DFT results

formula; symmetry; case; functional; remark; result
4H-SiC; -; Ag in an interstitial position (Ag_i), total magnetic moment 1 μB for q = +2 and 0 μB for q = +1, metastable configuration at q = +1; DD-r2SCAN + one-dimensional multiphonon theory with HSE06 coupling; "from an extrapolated curve; such values missed their lab check badly, and real capture can be far faster"; direct multiphonon capture cross-section at 300 K (hole capture at charge +1) 1.9e-18 cm²
m-HfO2; -; Al-on-Hf substitution (AlHf), net spin moment: 1 μB for charge 0, 0 μB for charge -1; HISS + one-dimensional multiphonon theory with HSE06 coupling; "the same atoms are lower as another defect; the carrier changes its orbital on the way; the host also self-traps holes; from an extrapolated curve; near or past the s-wave limit, so it only shows fast capture; such values missed their lab check badly, and real capture can be far faster"; direct multiphonon capture cross-section at 300 K (hole capture at charge -1) 9.7e-13 cm²
beta-Si3N4; -; Pd-on-Si substitution (PdSi), net spin moment: 1 μB for charge -3, 0 μB for charge -4; HSE06 + one-dimensional multiphonon theory; "an unsure charge correction; the repulsion is overstated; such values missed their lab check badly, and real capture can be far faster"; "direct multiphonon capture cross-section at 300 K (electron capture at charge -3) 4.3e-22 cm²; direct multiphonon capture cross-section at 150 K (electron capture at charge -3) 3.7e-24 cm²; direct multiphonon capture cross-section at 450 K (electron capture at charge -3) 3.8e-21 cm²; direct multiphonon capture coefficient at 300 K (electron capture at charge -3) 5.9e-15 cm³/s; activation energy of the capture cross-section near 300 K (electron capture at charge -3) 0.15 eV"
wurtzite GaN; P63mc; Au on Ga's site, net spin 1 μB at charge -1 and 0 μB at charge -2; HSE06 + one-dimensional multiphonon theory; "depends on where the coupling is taken; such values missed their lab check badly, and real capture can be far faster"; "direct multiphonon capture cross-section at 300 K (electron capture at charge -1) 3.1e-17 cm²; direct multiphonon capture cross-section at 150 K (electron capture at charge -1) 5.6e-18 cm²; direct multiphonon capture cross-section at 450 K (electron capture at charge -1) 8.4e-17 cm²; direct multiphonon capture coefficient at 300 K (electron capture at charge -1) 8.1e-10 cm³/s; activation energy of the capture cross-section near 300 K (electron capture at charge -1) 0.06 eV"
ZnGaInO4; P2/m; W-on-Ga substitution (WGa), no cation disorder, net spin moment per supercell 0 μB in charge state +3 and 1 μB in charge state +2; HSE06 + one-dimensional multiphonon theory; "from an extrapolated curve; other routes probably dominate; such values missed their lab check badly, and real capture can be far faster"; "direct multiphonon capture cross-section at 300 K (electron capture at charge +3) 5e-16 cm²; direct multiphonon capture cross-section at 150 K (electron capture at charge +3) 9.6e-16 cm²; direct multiphonon capture cross-section at 450 K (electron capture at charge +3) 3.3e-16 cm²; direct multiphonon capture coefficient at 300 K (electron capture at charge +3) 1.2e-08 cm³/s; activation energy of the capture cross-section near 300 K (electron capture at charge +3) -0.02 eV"
α-quartz SiO2; P3221; Bi-on-Si substitution (BiSi), net spin moment: 1 μB for charge 0, 0 μB for charge -1; HSE06 + one-dimensional multiphonon theory; "one vibration describes it poorly; other routes probably dominate; such values missed their lab check badly, and real capture can be far faster"; "direct multiphonon capture cross-section at 300 K (hole capture at charge -1) 1.4e-22 cm²; direct multiphonon capture cross-section at 150 K (hole capture at charge -1) 1.3e-22 cm²; direct multiphonon capture cross-section at 450 K (hole capture at charge -1) 2.5e-22 cm²; direct multiphonon capture coefficient at 300 K (hole capture at charge -1) 7.9e-16 cm³/s; activation energy of the capture cross-section near 300 K (hole capture at charge -1) 0.02 eV"